SrAu2 (space group P6/mmm), -0.5% biaxial strain in the (0001) plane; PBE; density of electronic states g(E) within roughly 0.2 eV on either side of the Fermi level 0.327 states/eV per atom; mean Fermi speed 8.054 10⁵ m/s; E(ε) − E(0) 0.643 meV/atom; mean in-plane stress σ_∥ (positive = tensile) -0.722 GPa